formula & symmetry & case & theory & remark & net magnetization [Bohr magnetons per atom] \\
\hline
intermetallic Sc$_{3}$CoCu$_{2}$ & No. 123 & - & PBEsol+SOC & - & 0.03 \\
CoNi2Ga & P4/mmm & - & LDA (VWN) & - & 0.46 \\
K$_{3}$MnCl$_{5}$ (potassium manganese chloride) & No. 140 & moments aligned ferromagnetically & MGGAC & - & 0.56 \\
NiSnCl$_{6}$ (nickel chlorostannate) & No. 148 & - & WC & - & 0.25 \\
SnVMoS$_{6}$ (tin vanadium molybdenum sulfide) & No. 156 & at p = 2 GPa & rev-vdW-DF2 & - & 0.11 \\
intermetallic WRhCoCu & No. 216 & - & PBEsol+SOC & doubtful & 0.12 \\
FeCo3Al2 & P4/mmm & - & WC & - & 0.85 \\
VBiO$_{3}$ (vanadium bismuth oxide) & No. 221 & at the lattice parameters of AlBiO$_{3}$ & SCAN+rVV10 & - & 0.35 \\
CMn2 & No. 12 & 90° spin spiral & AM05 & - & 0.00 \\
intermetallic MnFe$_{3}$Co$_{3}$Pt & No. 99 & - & r²SCAN & not the ground state & 2.23 \\
Mn$_{3}$ZnGe$_{2}$ (manganese zinc germanide) & No. 191 & at the lattice parameters of Mn$_{3}$SnGe$_{2}$ & WC & - & 1.10 \\
intermetallic Sc$_{2}$Fe$_{2}$Zn & No. 71 & - & r²SCAN & - & 0.58 \\
intermetallic Co$_{3}$Ga & No. 221 & (001) biaxial strain, ε = -1% & PBEsol+SOC & - & 0.98 \\
intermetallic ZrMnPd$_{6}$ & No. 123 & - & HSE12s & - & 0.61 \\
Mn2CoInN & P4/mmm & - & r²SCAN & - & 1.40 \\
intermetallic PtNi$_{6}$Au & No. 123 & - & MS1 & - & 0.65 \\
RuNb$_{3}$CrN$_{5}$ (ruthenium niobium chromium nitride) & No. 44 & - & WC & - & 0.32 \\
Ti$_{2}$ZrMoS$_{8}$ (titanium zirconium molybdenum sulfide) & No. 10 & -2.25% [100] uniaxial strain, lateral dimensions fixed & rVV10 & - & 0.05 \\
RbCrI3 & C2/m & - & HSE & - & 0.80 \\
Ni$_{3}$AuC (nickel gold carbide) & No. 221 & at the lattice parameters of Ni$_{3}$AuO & WC & - & 0.00 \\
AgMn$_{2}$SbTe$_{4}$ & No. 121 & at the lattice parameters of AgCu$_{2}$SbTe$_{4}$ & GGA-PBEsol & - & 1.04 \\
Cr2MoZn12 & I4/m & on the lattice of Cr2MoAu12 & MVS & - & 0.62 \\
SrPdFeAs$_{2}$ (strontium palladium iron arsenide) & No. 22 & uniaxial strain ε = +1.6% along [001] & r²SCAN & - & 0.00 \\
CsCrAs$_{2}$S$_{7}$ & No. 5 & - & LDA & not the ground state & 0.27 \\